{"formula": "gas-phase reaction CoCl2(PMe3) → CoCl2 + PMe3", "xc": "PBE0-D3(BJ)", "remark": "a ground state's spin is unsure", "Co-P bond length to the leaving ligand in the reactant [angstrom]": 2.354, "Σ(Wiberg-Mayer bond orders) to the leaving ligand": 0.45, "relaxed force constant of the breaking bond [N/m]": 102, "q_Bader(leaving ligand) in the reactant [e]": 0.27, "electronic bond dissociation energy without fragment relaxation [kJ mol⁻¹]": 173}